HI adsorbed on the silicon-terminated (112) face of tetragonal WSi$_2$ already covered with 14.5 fluorine atoms per square nanometer, slab cell with a surface area of 1.24 nm²; rev-vdW-DF2 (remark: the surface itself rearranges; the layer rearranges into a lower form than its reference; the layer has a lower arrangement that the search missed; may include a further rebuilding of the surface); r(I–H) within the adsorbate: 1.63 angstrom
adsorbed HI on CoSi(100) (mixed Co/Si termination, I precoverage 6.0 nm⁻²), slab cell with a surface area of 1.17 nm²; rev-vdW-DF2; r(I–H) within the adsorbate: 1.66 angstrom